[DFT (r2SCAN)] Li2Sb in P-62c: Bader partial charge averaged over Li sites = 0.87 e, Bader partial charge averaged over Sb sites = -1.74 e
[DFT (r2SCAN)] La6Ga2Si in Immm: Bader partial charge averaged over La sites = 0.85 e, Bader partial charge averaged over Ga sites = -1.50 e, Bader partial charge averaged over Si sites = -2.08 e
[DFT (r2SCAN)] YZn3 in Pnma: Bader partial charge averaged over Y sites = 1.62 e, Bader partial charge averaged over Zn sites = -0.54 e
[DFT (r2SCAN)] Sr2Pt3AuSi4 in P-4m2: Bader partial charge averaged over Sr sites = 1.40 e, Bader partial charge averaged over Pt sites = -1.56 e, Bader partial charge averaged over Au sites = -0.88 e, Bader partial charge averaged over Si sites = 0.69 e
[r2SCAN+rVV10] FrAuNpTe3 in Cmcm: Bader partial charge averaged over Fr sites = 0.78 e, Bader partial charge averaged over Au sites = -0.39 e, Bader partial charge averaged over Np sites = 1.70 e, Bader partial charge averaged over Te sites = -0.70 e
[r2SCAN+U] Sr2CrF8 in C2/m: Bader partial charge averaged over Sr sites = 1.74 e, Bader partial charge averaged over Cr sites = 2.35 e, Bader partial charge averaged over F sites = -0.73 e
[DFT (r2SCAN)] La4Zn2InAl in R-3m: Bader partial charge averaged over La sites = 1.15 e, Bader partial charge averaged over Zn sites = -0.89 e, Bader partial charge averaged over In sites = -1.41 e, Bader partial charge averaged over Al sites = -1.40 e
[r2SCAN+U] Sr6BiFe(BO3)6 in R-3: Bader partial charge averaged over Sr sites = 1.66 e, Bader partial charge averaged over Bi sites = 2.03 e, Bader partial charge averaged over Fe sites = 1.98 e, Bader partial charge averaged over B sites = 2.39 e, Bader partial charge averaged over O sites = -1.57 e
[DFT (r2SCAN)] La2Al3Ge in P-6m2: Bader partial charge averaged over La sites = 1.37 e, Bader partial charge averaged over Ge sites = -2.19 e
[DFT (r2SCAN)] BiP5O14 in Pnma: Bader partial charge averaged over Bi sites = 2.33 e, Bader partial charge averaged over P sites = 3.88 e, Bader partial charge averaged over O sites = -1.55 e
[r2SCAN+U+rVV10] Cs3CuMn2Cl9 in C2/m: Bader partial charge averaged over Cs sites = 0.87 e, Bader partial charge averaged over Cu sites = 1.00 e, Bader partial charge averaged over Mn sites = 1.48 e, Bader partial charge averaged over Cl sites = -0.73 e
[r2SCAN+rVV10] CsKSn2O3 in R-3m: Bader partial charge averaged over Cs sites = 0.77 e, Bader partial charge averaged over K sites = 0.84 e, Bader partial charge averaged over Sn sites = 1.26 e, Bader partial charge averaged over O sites = -1.38 e
[DFT (r2SCAN)] Pd2Au6Al in C2/m: Bader partial charge averaged over Pd sites = -0.51 e, Bader partial charge averaged over Au sites = -0.17 e, Bader partial charge averaged over Al sites = 2.02 e
[DFT (r2SCAN)] rubidium germanide (RbGe) in I41/acd: Bader partial charge averaged over Rb sites = 0.73 e, Bader partial charge averaged over Ge sites = -0.73 e
[DFT (r2SCAN)] FeRh12B6 in Im-3: Bader partial charge averaged over Fe sites = 0.69 e, Bader partial charge averaged over Rh sites = -0.13 e, Bader partial charge averaged over B sites = 0.15 e
[DFT (r2SCAN)] Sr3Pd4Zn2 in C2/m: Bader partial charge averaged over Sr sites = 1.33 e, Bader partial charge averaged over Pd sites = -0.98 e, Bader partial charge averaged over Zn sites = -0.03 e
[DFT (r2SCAN)] BaPtAuIn in R3m: Bader partial charge averaged over Ba sites = 1.34 e, Bader partial charge averaged over Pt sites = -1.08 e, Bader partial charge averaged over Au sites = -0.82 e, Bader partial charge averaged over In sites = 0.56 e
[DFT (r2SCAN)] WPt12In3 in P4/mmm: Bader partial charge averaged over W sites = 1.46 e, Bader partial charge averaged over Pt sites = -0.40 e, Bader partial charge averaged over In sites = 1.12 e
[DFT (r2SCAN)] Rb2Mg(TeO3)2 in R-3m: Bader partial charge averaged over Rb sites = 0.87 e, Bader partial charge averaged over Mg sites = 1.77 e, Bader partial charge averaged over Te sites = 2.19 e, Bader partial charge averaged over O sites = -1.32 e
[DFT (r2SCAN)] SrCa2Cu2Ge2 in R-3m: Bader partial charge averaged over Sr sites = 1.41 e, Bader partial charge averaged over Ca sites = 1.28 e, Bader partial charge averaged over Cu sites = -0.51 e, Bader partial charge averaged over Ge sites = -1.47 e
[DFT (r2SCAN)] YPd4Zn8 in I4/mmm: Bader partial charge averaged over Y sites = 1.75 e, Bader partial charge averaged over Pd sites = -0.74 e, Bader partial charge averaged over Zn sites = 0.15 e
[DFT (r2SCAN)] PdGa3 in Pnma: Bader partial charge averaged over Pd sites = -0.83 e, Bader partial charge averaged over Ga sites = 0.28 e
[DFT (r2SCAN)] Ti2Ir2In in P4/mbm: Bader partial charge averaged over Ti sites = 1.52 e, Bader partial charge averaged over Ir sites = -1.61 e, Bader partial charge averaged over In sites = 0.18 e
[DFT (r2SCAN)] TmScO2Se in P21/m: Bader partial charge averaged over Tm sites = 2.11 e, Bader partial charge averaged over Sc sites = 2.03 e, Bader partial charge averaged over O sites = -1.38 e, Bader partial charge averaged over Se sites = -1.38 e
[DFT (r2SCAN)] strontium metavanadate (SrV2O6) in C222: Bader partial charge averaged over Sr sites = 1.71 e, Bader partial charge averaged over V sites = 2.26 e, Bader partial charge averaged over O sites = -1.04 e
[DFT (r2SCAN)] Fr2PbF6 in P-3m1: Bader partial charge averaged over Fr sites = 0.96 e, Bader partial charge averaged over Pb sites = 2.47 e, Bader partial charge averaged over F sites = -0.73 e
[DFT (r2SCAN)] Ruddlesden-Popper Ba2ZrO4 in I4/mmm: Bader partial charge averaged over Ba sites = 1.54 e, Bader partial charge averaged over Zr sites = 2.61 e, Bader partial charge averaged over O sites = -1.42 e
[DFT (r2SCAN)] Sr2MgAg4In3 in P-4m2: Bader partial charge averaged over Sr sites = 1.41 e, Bader partial charge averaged over Mg sites = 1.37 e, Bader partial charge averaged over Ag sites = -0.92 e, Bader partial charge averaged over In sites = -0.17 e
[DFT (r2SCAN)] ScMg2Ag6 in C2/c: Bader partial charge averaged over Sc sites = 1.57 e, Bader partial charge averaged over Mg sites = 1.55 e, Bader partial charge averaged over Ag sites = -0.78 e
[r2SCAN+rVV10] Y3HfSb5 in P63/mcm: Bader partial charge averaged over Y sites = 1.67 e, Bader partial charge averaged over Hf sites = 1.31 e, Bader partial charge averaged over Sb sites = -1.26 e
[DFT (r2SCAN)] NiRhPtSn in F-43m: Bader partial charge averaged over Ni sites = 0.26 e, Bader partial charge averaged over Rh sites = -0.42 e, Bader partial charge averaged over Pt sites = -0.83 e, Bader partial charge averaged over Sn sites = 0.99 e
[r2SCAN+rVV10] RbSrScCl6 in P-31c: Bader partial charge averaged over Rb sites = 0.88 e, Bader partial charge averaged over Sr sites = 1.63 e, Bader partial charge averaged over Sc sites = 2.03 e, Bader partial charge averaged over Cl sites = -0.76 e